Simulation summary

oxidation of the Zn–Te bond in the ZnTe cluster model Zn(OH)(H2O)2-TeH by Br2 in aqueous solution, 3 extra explicit H2O, [etchant] = 1 M, multistep oxidation pathway; ωB97M-V/SMD//B3LYP-D4 (remark: this method missed its lab check; the vibrations don't confirm a saddle; includes the metal's uptake of water; the metal may hold too few waters); electronic energy of the fourth transition state relative to the separated reactants (Zn-Br forms and Zn-Te breaks) -234.2 kJ/mol
HF2⁻-mediated Ta–O bond scission in the Ta2O5 model cluster TaO(OH)2-OTaO(OH)2 in water, 6 additional explicit waters, etchant concentration 1 mol/L, via initial coordination of the entering group to the metal; ωB97M-V/SMD//B3LYP-D4 (remark: this method missed its lab check; no saddle was found, so a constrained structure stands in for it; includes the metal's uptake of water; the metal may hold too few waters; forms with a further bridge, which can be much lower, were left out); ΔE_elec of TS4 (Ta–O cleavage) vs. separated reactants -178.5 kJ mol⁻¹